DFT-LDA predicts that a neutral Ge vacancy (site 3 of 7) in Ge7Si3C4 (space group Cm) (42-atom cell, from the pure elements) (remark: doubtful: it includes the strain energy of another functional's geometry) has an energy of formation of 2.77 eV.

HSE06+D3(BJ) gives a sheet of nickel(II) telluride (space group R3m, no. 160) (3-layer slab) a computed band gap of 0.00 eV.

DFT (PBEsol) gives the (11$\bar{2}$0) surface plane of Hf$_4$C$_3$ (space group R$\bar{3}$m, no. 166) (film thickness 6.5 Å) a computed band gap of 0.00 eV.

HSE06 hybrid DFT predicts that a scandium dopant on a barium site in BaSrHfZrO$_6$ (space group P2$_1$, no. 4) (substituted fraction x = 1/4) has a computed maximum gap around the Fermi energy of 4.572 eV, a computed HOMO-LUMO energy gap ΔE$_{HL}$ of 0.661 eV, a total spin moment per cell of 1 Bohr magnetons and a largest single-site spin moment (m$_{max}$) of 0.431 Bohr magnetons.

DFT (PBEsol) predicts that the (11$\bar{2}$0) surface plane of V$_2$Ru (space group P$\bar{3}$m1, no. 164) (film thickness 10.3 Å) has a specific surface energy of 3.03 J m⁻².

HSE06 hybrid DFT gives a molybdenum dopant on an iron site in τ4-FeAl$_3$Si$_2$ (space group Pbcn, no. 60) (substituted fraction x = 1/4) (remark: doubtful: it includes the strain energy of another functional's geometry) a substitution energy E$_{sub}$ of -0.02 eV.

rVV10 predicts that TlGeF$_2$Br (space group P2$_1$/m, no. 11) has a volume of 23.9 Å³ per atom.

DFT (PBEsol) gives Y2ScRh3 (space group Cmmm) (remark: without LO-TO splitting) a highest phonon wavenumber at q = 0 (without LO–TO splitting) of 238 cm^-1.

PET-MAD-S 1.6 (machine-learned potential) gives the neutral lanthanum vacancy (next to 3 Au, 2 Ir and 1 Pd) in La$_8$Ir$_3$PdAu$_4$ (space group R$\bar{3}$m, no. 166) (32-site supercell, all Δμ = 0 relative to the elemental phases) an energy of formation of 2.56 eV.

r2SCAN meta-GGA gives a neutral Sb vacancy (4-fold site) in CePdSb2 (space group P4/nmm) (32-atom cell) (remark: doubtful: the average over energy may be far from the value at the Fermi level itself, and can even change the other way) a density of electronic states g(E) within roughly 0.4 eV on either side of the Fermi level of 1.828 states/eV per atom.

rVV10 gives a sheet of Mo$_3$S$_3$SeTe$_2$ (space group Cm, no. 8) (2-layer slab) a cleaving energy of 0.52 J m⁻².

HSE06 hybrid DFT gives Mg$_2$SSe (space group I$\bar{4}$2d, no. 122) a computed minimum vertical band gap of 3.945 eV.